LiBeAs (P6<sub>3</sub>mc), (11-20) facet, film thickness 9.6 Å by DFT (r2SCAN) → theoretical bandgap 1.0 eV
half-Heusler HfRuSb by DFT (LDA) → theoretical bandgap 0.0 eV
PbO<sub>2</sub> (C2/m), (001) facet, film thickness 8.4 Å by DFT (r2SCAN) → theoretical bandgap 0.5 eV; vs experiment: bulk PbO2 (β, P42/mnm): optical gap 1.7 eV
SrCaRhGa (R3m) by hybrid DFT (HSE06) → theoretical bandgap 0.0 eV
NbAu2 (Cmmm) by HSE12s → theoretical bandgap 0.0 eV
Hf5C4N (I4/m), (001) surface, 9.2 Å film by hybrid DFT (HSE06) → theoretical bandgap 0.0 eV
ordered Mg<sub>1.5</sub>Zn<sub>0.5</sub>GeO<sub>4</sub> (R-3m) by evGW0@r²SCAN → theoretical bandgap 5.4 eV
PdAuNiSn<sub>2</sub> (P3m1), (11-20) facet, film thickness 6.5 Å by DFT (r2SCAN) → theoretical bandgap 0.0 eV
Al<sub>2</sub>VO<sub>5</sub> (Cmcm), (001) facet, film thickness 9.6 Å by hybrid DFT (HSE06) → theoretical bandgap 3.4 eV
Sc<sub>2</sub>SiSe (Cmcm), (001) facet, film thickness 5.6 Å by DFT (r2SCAN) → theoretical bandgap 0.0 eV
Ge3SSeTe (Cm), (010) surface, 7.9 Å film by HSEsol → theoretical bandgap 1.2 eV
LiCdTi<sub>2</sub>Al<sub>2</sub>Ga<sub>2</sub> (Fmm2) by HISS → theoretical bandgap 0.0 eV
Ti<sub>2</sub>CoIn (C2/m) by DFT (r2SCAN) → theoretical bandgap 0.0 eV
LaPdGa<sub>2</sub>Si (Imm2), (100) facet, film thickness 12.5 Å by hybrid DFT (HSE06) → theoretical bandgap 0.0 eV
LaAuCu<sub>2</sub>, film, in (11-20) orientation,, roughly 9 angstroms thick, using the ordered phase's crystallographic axes by hybrid DFT (HSE06) → theoretical bandgap 0.0 eV
Rb<sub>2</sub>NaIrBr<sub>6</sub> (P-3m1), (10-10) facet, film thickness 19.1 Å by vdW-DF-cx → theoretical bandgap 1.8 eV